a single Ar atom interacting with a free-standing graphene sheet with one C vacancy (saddle-point configuration for penetration) was studied in r²SCAN+rVV10, where its membrane deformation energy equals 4.07 eV and its net spin magnetic moment μ_s equals 2 Bohr magnetons. Within r²SCAN+rVV10, single Pb atom on freestanding 1H-WSe2 monolayer with one Se vacancy in the top Se layer (at the highest point of the minimum-energy path through the sheet) is found to have a deformation energy, E_def, of the 2D sheet of 6.73 eV. one Li atom on free-standing monolayer 1H-TaS2 with one S vacancy in the upper face (at the transition state for passing through) was studied in rev-vdW-DF2, where its deformation energy, E_def, of the 2D sheet equals 1.56 eV. one N atom on free-standing pristine monolayer h-BN (at the transition state for passing through) was studied in r²SCAN+rVV10 (remark: bonds of the sheet break open; changing places with one of the sheet's atoms may be far easier; changing places with one of the sheet's atoms is probably far easier), where its membrane deformation energy equals 7.21 eV and its net spin magnetic moment μ_s equals 1 Bohr magnetons.